Calculated properties

La2WO5 in C2/m | r2SCAN meta-GGA | mean atomic volume 15.3 Å3/atom
Fe4AlGeSi3 in P4mm | r2SCAN meta-GGA | total magnetic moment per atom 0.00 μ_B/atom
C1 Ge1 Mn2 in P63/mmc, double counting: fixed, bands: r2scan, kelvin: 600 | r2SCAN+DMFT at 600 K with a fixed double counting | magnetic-ion PDOS normalized to the total DOS at the poorer DMFT gap edge (0 when the gap is absent or determined by a wide band) 0.00 %
In1 Te2 in P63/mmc | r2SCAN+rVV10 | mean atomic volume 30.3 Å3/atom
Ru3Pd in Pmmn | r2SCAN meta-GGA | ρ 12.30 g/cc | energy relative to competing phases 77 meV/atom | crystal binding energy relative to isolated atoms 5.67 eV atom⁻¹ | DOS at E_F 0.84 per eV per atom
Ga8 Si1 in Pmna | r2SCAN meta-GGA | computed band gap E_g 0.00 eV
scandium oxybromide (ScOBr) in P213 | r2SCAN+D4 | computed band gap E_g 4.18 eV
indium antimonate (InSbO4) in Pbcn, ISPIN = 1 | r2SCAN meta-GGA | enthalpy of formation -1.72 eV atom⁻¹
F1 Rh1 S1 in C2/m | r2SCAN meta-GGA | enthalpy of formation -1.17 eV atom⁻¹
Cu2 O5 Ti2 in C2 | r2SCAN meta-GGA | enthalpy of formation -2.33 eV atom⁻¹
Rb1 Te2 Ti1 (20-1) in C2/m | r2SCAN meta-GGA | surface energy per unit area 0.07 J/m²
Y2Tc2O7 in Fd-3m | HSE06 hybrid DFT | mean atomic volume 12.0 Å3/atom
Cr1 S1 Se3 Ti1 Zn1 in Imm2 | r2SCAN+rVV10 | enthalpy of formation -1.07 eV atom⁻¹
Ge1 S4 in Fdd2 | r2SCAN+rVV10 | computed band gap E_g 2.69 eV
Ag2 O2 Sr1 in I41/amd | r2SCAN meta-GGA | mean atomic volume 16.7 Å3/atom
Ag5 Bi1 S3 Se1 in P21 | r2SCAN+rVV10 | mean atomic volume 20.4 Å3/atom
BaCuFeF6 in P21/c | r2SCAN+U (remark: the magnetic order is undecided) | maximum atomic magnetic moment μ_max 3.55 μ_B | J_s 0.00 T | E(lowest non-FM order) − E(FM) 0.0 meV per magnetic atom
Mn1 N5 Y4 in C2/m | r2SCAN meta-GGA | ρ 5.92 g/cc | energy relative to competing phases 7 meV/atom | crystal binding energy relative to isolated atoms 6.04 eV atom⁻¹
Co1 Fe4 Ni3 in Im-3m, double counting: fixed, bands: r2scan, kelvin: 600 | r2SCAN+DMFT at 600 K with a fixed double counting, paramagnetic | energy gap from paramagnetic DMFT 0.0 eV | largest long-time local moment (z component, paramagnetic DMFT) 2.40 μ_B | largest equal-time local moment along one axis in DMFT 2.67 μ_B
Fe2Al9 in P21/c | r2SCAN meta-GGA (remark: the magnetic order is undecided) | maximum atomic magnetic moment μ_max 0.44 μ_B | J_s 0.06 T | modulus of the electron spin polarization P(E_F) 18 % | E(lowest non-FM order) − E(FM) 4 meV per magnetic atom
FeIr3 in Pm-3m | r2SCAN meta-GGA | maximum atomic magnetic moment μ_max 3.21 μ_B | J_s 0.00 T | modulus of the electron spin polarization P(E_F) 0.00 % | E(lowest non-FM order) − E(FM) -53 meV per magnetic atom
F5 Fe1 Mn1 in P21/c | r2SCAN+U | mean atomic volume 12.9 Å3/atom
Al2 Fe1 Mn1 in Pmmm | r2SCAN meta-GGA | energy gain ΔE of the spin-spiral (SS) state vs. the lowest collinear state 0.0 meV per magnetic atom | twist rate of the spin spiral 0 ° per nm | canting angle from collinear alignment of the spin spiral's closest spins that rotate relative to each other 0.00 deg | proportion of the spin-twist energy penalty cancelled by competing interactions 55 %
Fe3Co4 in C2/m, (311) surface | r2SCAN meta-GGA | E_vac − E_F 4.87 eV
As1 Li2 S4 Sc3 in R-3m | r2SCAN meta-GGA | ρ 3.12 g/cc | energy relative to competing phases 40 meV/atom | crystal binding energy relative to isolated atoms 4.89 eV atom⁻¹
Ag1 Hf1 Sn2 in I4/mmm | r2SCAN meta-GGA | total magnetic moment per atom 0.00 μ_B/atom
Be2 Ni1 in I4/mmm | r2SCAN meta-GGA (remark: the magnetic order is undecided) | total magnetic moment per atom 0.12 μ_B/atom
Al4 Ga5 Mn4 Si2 in P-1, double counting: fixed, bands: pbesol, kelvin: 600 | PBEsol+DMFT at 600 K with a fixed double counting | magnetic-ion PDOS normalized to the total DOS at the poorer DMFT gap edge (0 when the gap is absent or determined by a wide band) 0.00 % | average long-lived magnetic moment of the Mn atoms from DMFT 0.91 μ_B
Al3 La1 Te6 in Cc | r2SCAN+rVV10 | enthalpy of formation -0.81 eV atom⁻¹
dibromine trioxide (Br2O3) in P-1 | r2SCAN+rVV10 | rigidity modulus 8 GPa | E 20 GPa
ZnNi2GeO5 in C2 | r2SCAN+U | enthalpy of formation -1.57 eV atom⁻¹
Al1 Cu3 Ga4 N4 V12 (01-1) in P1 | r2SCAN meta-GGA | surface energy per unit area 2.46 J/m²